First-principles data

crystal; space group; theory; remark; alloy formation enthalpy from the C2/m parent compounds Ta5Fe and Nb5Fe [meV per atom]
TaNb4Fe; C2/m; r2SCAN+rVV10; doubtful: it includes the strain energy of another functional's geometry; 14.76